PBEsol run on stishovite (SiO2) (space group P42/mnm), under +1% of biaxial strain in the (001) plane (remark: doubtful) finished: lattice constant c = 2.665 Å; vs experiment: unstrained SiO2 (stishovite, P42/mnm): a = 4.18, c = 2.667 Å
LDA run on InGaSe2 (space group Pm), sheet, 1 layer (remark: doubtful: it includes the strain energy of another functional's geometry) finished: heat of formation = -0.47 eV per atom
PBEsol run on YSc2AlN4 (space group Pmmm) (remark: doubtful: the gap is so narrow that the bands may be crossed or inverted) finished: calculated band gap E_g = 0.11 eV
WC run on Y2Re4SiGeC2 (space group Amm2) finished: calculated band gap E_g = 0.00 eV
PBE+D3(BJ) run on coccinite (HgI2), ultrathin sheet, 1-layer slab finished: ionization energy = 6.13 eV
r2SCAN run on CdB4Sn (space group Pmmm) finished: N(E) within ~0.4 eV of E_F = 0.272 states/eV per atom
r2SCAN+D4 run on Ga2AlSb3 (space group Cm), neutral Sb vacancy (next to 1 Al and 3 Ga), 30-atom simulation cell, with respect to the elemental phases (remark: doubtful: it includes the strain energy of another functional's geometry) finished: formation enthalpy = 3.61 eV
revPBE+D3 run on Al3BP4 (space group P-43m) finished: polycrystalline shear wave velocity = 4.939 km/s, Debye temperature (elastic) = 621.5 K
PBEsol run on (11-20)-oriented Ga2BSbAs2 surface (space group P3m1), 9.7 Å thick layer finished: CBM depth below vacuum = 4.27 eV
PBEsol run on Fe4RhCo3 (space group P4/mmm), neutral Rh vacancy, supercell of 32 atoms finished: N(E) within ~0.4 eV of E_F = 0.734 states/eV per atom, spin polarization ratio near the Fermi energy = -50.67 %, total magnetic moment per cell = 68.46 μ_B, maximum site-projected spin moment = 2.846 μ_B
PBEsol run on (110)-oriented chalcopyrite BeSnP2 surface, 7.6 Å thick layer finished: surface energy = 1.00 J/m^2
MACE-MPA-0 (machine-learned potential) run on PtPdGeSi (space group Pmn21) (remark: without LO-TO splitting) finished: highest-frequency Γ mode without LO–TO splitting = 340 cm⁻¹
PBEsol run on NaAuF4 (space group I4/mcm), neutral F interstitial, supercell of 24 atoms finished: total magnetic moment per cell = 0.954 μ_B, maximum site-projected spin moment = 0.326 μ_B
LAK run on Co4HfZrSi2Ge2 (space group Amm2) (remark: doubtful: it includes the strain energy of another functional's geometry) finished: mixing energy relative to Co4HfZrSi4 and Co4HfZrGe4 in the Cmmm structure = 5.339 meV atom⁻¹
EAM (force field) run on (001)-oriented fcc Co surface, 13.9 Å thick layer finished: surface energy = 2.47 J/m^2; vs experiment: Co (Fm-3m): mean surface energy 1.95 J/m² (solid-vapour, near melting point)
r2SCAN run on HfZrSe2Te2 (space group P3m1), As dopant on a Se site (next to 3 Hf), 1 in every 8 substituted finished: N(E) within ~0.4 eV of E_F = 0.187 states/eV per atom